{"compound": "H2* → 2H* step on Ru(10-15) precovered with N,N'-dimethylacetamidinate (Me-amd) at 2.4 per nm²", "system": "1.69 nm² cell, Me-amd: N,N'-dimethylacetamidinate", "method": "optB88-vdW//rev-vdW-DF2", "remark": "the same calculation in rev-vdW-DF2 missed its lab check on clean surfaces' barriers; an adsorbed state may be short-lived; it may split as it lands", "forward barrier E_a,fwd, referenced to the adsorbed reactant [eV]": 0.42}
{"compound": "reaction CH3OH* → CH3* + OH* on Ir(111) precovered with 1.9 hfac per nm²", "system": "1.61 nm² cell, hfac: hexafluoroacetylacetonate", "method": "RPBE//rev-vdW-DF2", "remark": "the reactant is unbound in this method, so this means little", "forward barrier E_a,fwd, referenced to the adsorbed reactant [eV]": 2.31}
{"compound": "the reaction Rh(EtCp)(chd)* → Rh(cyclo[CH2CHCHCHCHCH])(EtCp)* + H* on Rh(211) precovered with 7.9 NH per nm²", "system": "1.78 nm² cell, chd: 1,3-cyclohexadiene", "method": "RPBE//rev-vdW-DF2", "remark": "the reactant is unbound in this method, so this means little", "forward barrier E_a,fwd, referenced to the adsorbed reactant [eV]": 1.42}
{"compound": "loss of one H atom from adsorbed SiH(CH3)3 to the Mo(110) surface, leaving Si(CH3)3* and H*, at a CH3 precoverage of 7.1 per nm²", "system": "slab cell with a surface area of 1.12 nm²", "method": "RPBE//rev-vdW-DF2", "remark": "the reactant is unbound in this method, so this means little", "forward barrier E_a,fwd, referenced to the adsorbed reactant [eV]": 1.40}